Simulation summary

## added molybdenum atom in amorphous SiO2 of normal density made by bond switching, charge state q = +1, lowest-energy site per supercell, averaged over supercells
r2SCAN results
remark: this method missed its lab check; the glass is a bond-switching model
shortest interatomic distance from Mo: 2.30 Å